1. Tl2SnTeSe (P21/m): r2SCAN+rVV10 density of states at the Fermi energy including spin-orbit interaction 0.07 per eV per atom